Calculated properties

| Crystal | Case | Theory | Remark | Result |
|---|---|---|---|---|
| adsorbate-free Ta(110) | Cl atom (in Cl3Ta; bonded to Ta) of reacted TaCl5 (split into Cl3Ta (on Ta) and 2 × Cl (on Ta)), θ = 0.81 nm⁻² | PBEsol ΔSCF on r²SCAN+rVV10 geometries | its lab check passed, but had no case like this; other products may be lower | Cl 2p3/2 BE (vs. EF, one-point calibration to experiment) 198.66 eV |
| bare β-Si3N4 (0001) surface | Cl atom (bonded to Si of the surface; one of 2 alike) of reacted Si2Cl6 (split into Cl4Si2 (on N and Si) and 2 × Cl (on Si)), θ = 0.67 nm⁻² | HSE06 ΔSCF on r²SCAN+rVV10 geometries | its lab check passed, but had no case like this; the surface is metastable, as it has a lower form; other products may be lower | BE(Cl 2p3/2) relative to E_vac of the surface prior to adsorption (single-line experimental calibration) 204.79 eV |
| adsorbate-free Ir(111) | Cl atom (in Cl2MoO; bonded to Mo, and to Ir of the surface) of the adsorbed product of the step MoO2Cl2 → MoOCl2* + O*, θ = 0.98 nm⁻² | r²SCAN ΔSCF on r²SCAN+rVV10 geometries | its lab check passed, but had no case like this; the product may have lower forms | Cl 2p3/2 BE (vs. EF, one-point calibration to experiment) 198.64 eV |
| (001)-oriented anatase TiO2 after surface hydroxylation (4.7 × 10¹⁴ terminal OH groups/cm²) | Cl atom (bonded to Si, and to Ti of the surface; one of 2 alike) of intact adsorbed SiCl4, θ = 0.78 nm⁻² | HSE06 ΔSCF on r²SCAN+rVV10 geometries | its lab check passed, but had no case like this; the real surface's full reconstruction is left out | BE(Cl 2p3/2) relative to E_vac of the surface prior to adsorption (single-line experimental calibration) 204.78 eV |